Calculated properties

## orthorhombic Ca2ZrO4 (Pbam, no. 55), substitutional P on the O site (5-fold site), sublattice concentration 1/16
BEEF-vdW results
energy of substitution: 7.61 eV

## Fe2Pd6Au (Fmmm), (001) surface, 11.7 Å film
DFT (PBEsol) results
net magnetic moment μ: 0.94 μB per atom